DFT results

Q: What does r2SCAN give for La2Pt4Ge3As (space group P-4m2)?
A: The ωp is 4.13 eV, the RMS Fermi velocity is 4.57 ×10⁵ m/s, the electrical resistivity times electron MFP is 14.2 ×10⁻¹⁶ Ω m², the minimum plasma frequency is 2.43 eV, the ωp,max is 4.76 eV and the product of resistivity and electron mean free path along the most favourable axis is 11.3 ×10⁻¹⁶ Ω m².

Task: estimate the r²SCAN+U result for Li2CuP4O12 (space group #2).
Answer: distance to the convex hull 12 meV/atom and volumetric mass density 2.90 g/cm3

Q: What does r2SCAN give for V2Ni9Rh (space group #123)?
A: The maximum ρλ over the transport axes is 57.0 ×10⁻¹⁶ Ω m².

Task: estimate the r2SCAN result for BaCu2In3 (space group P6/mmm).
Answer: maximum ρλ over the transport axes 15.8 ×10⁻¹⁶ Ω m²

Task: estimate the r2SCAN result for Sr3Cu4Sn4 (space group #71).
Answer: per-atom electron population of the occupied Cu(3d) states 9.8, mean energy of the filled copper 3d states measured from the Fermi level -2.97 eV, per-atom electron population of the occupied Sn(5s) states 1.6, mean energy of the filled tin 5s states measured from the Fermi level -7.37 eV, per-atom electron population of the occupied Sn(5p) states 3.6 and mean energy of the filled tin 5p states measured from the Fermi level -2.16 eV

Q: What does r2SCAN give for Hf3Fe2Cu (space group #123)?
A: The net magnetization is 0.00 μB/atom.

Task: estimate the r²SCAN+U result for Co3NbO8 (space group #9).
Answer: K0 142 GPa

Task: estimate the r²SCAN+rVV10 result for C16H6Cl14Si2 (space group #2).
Answer: first-neighbor distance r(C–H) 1.08 angstrom, C–C nearest-neighbor distance 1.38 angstrom, first-neighbor distance r(C–Cl) 1.71 angstrom, first-neighbor distance r(Si–C) 1.85 angstrom and first-neighbor distance r(Si–Cl) 2.03 angstrom

Q: What does r2SCAN give for Sr3Au6Sn5 (space group #59)?
A: The D(EF) with spin-orbit interaction is 0.37 per eV per atom.

Task: estimate the r2SCAN result for SrLaCuGaO5 (space group Cc).
Answer: ratio of bulk to shear moduli (K/G) 2.18, longitudinal sound velocity vL 5.70 km s⁻¹, speed of sound (transverse waves) 3.04 km s⁻¹, mean sound velocity vm 3.39 km s⁻¹, Debye temp. 423 K and theoretical minimum κL 1.1 W/m·K

Task: estimate the r2SCAN result for LiYb(CO3)2 (space group #15).
Answer: E_form -2.17 eV per atom

Task: estimate the r2SCAN result for Hf8MnPt2 (space group #12).
Answer: calculated bandgap 0.00 eV